Computed values

GGA-PBE gives a sheet of SnS2 an ionization potential of 6.82 eV. DFT-LDA predicts that a two-dimensional structure of InGaSe₃ (-1% in-plane uniaxial strain perpendicular to the shortest lattice vector) (remark: doubtful) has an ionization potential of 6.34 eV. GGA-PBEsol predicts that a sheet of InGaSe2 (remark: doubtful) has an ionization potential of 5.85 eV. DFT-LDA gives a two-dimensional structure of tungsten disulphide (+3% in-plane biaxial strain) an ionization potential of 5.84 eV. r²SCAN gives a two-dimensional structure of ZnSn₃O₄ (remark: doubtful) an ionization potential of 5.63 eV. GGA-PBEsol predicts that a sheet of GeSc2Te4 has an ionization potential of 5.29 eV. r²SCAN gives a sheet of Sn2SiS6 an ionization potential of 6.92 eV. GGA-PBE predicts that a sheet of HfTiAs2Br2 (remark: doubtful) has an ionization potential of 5.12 eV. revTPSS predicts that a two-dimensional structure of WMoSe₄ has an ionization potential of 5.27 eV. optB88-vdW predicts that a two-dimensional structure of germanium monoselenide (remark: doubtful) has an ionization potential of 6.27 eV. PBE0@PBE predicts that a two-dimensional structure of Al₆Se₅S has an ionization potential of 6.80 eV. GGA-PBE gives a two-dimensional structure of AuHO₂ (uniaxial strain ε_xx = -0.75%, x ∥ shortest lattice vector) (remark: doubtful) an ionization potential of 6.37 eV. GGA-PBE gives a sheet of GeSSe (on the lattice of SnSSe) an ionization potential of 6.25 eV. r²SCAN predicts that a sheet of AlNbAs2Br2 (remark: doubtful) has an ionization potential of 5.64 eV. r²SCAN gives a two-dimensional structure of CrGaS₂I₂ (remark: doubtful) an ionization potential of 5.97 eV. HSE gives a two-dimensional structure of GaSbSeTe₂ an ionization potential of 5.45 eV.